First-principles data

At the rev-vdW-DF2 level, the dissociation of adsorbed BCl into adsorbed B and Cl on Rh(100) (remark: the saddle has no imaginary mode on a rigid slab) shows a dTS(B-Cl), breaking bond of 2.00 Å, a net atomic Bader charges summed over the adsorbate in the transition state of -0.02 e and a zero-point energy contribution to the forward activation barrier of -0.01 eV.